Calculated properties

HSE06 hybrid DFT run on Sr3UO6 in P21/c finished: high-frequency relative permittivity = 3.54, index of refraction = 1.88, birefringence δ = 0.031, below-bandgap Fresnel reflectance = 0.094, electronic polarizability α_e = 17.7 Å³ per formula unit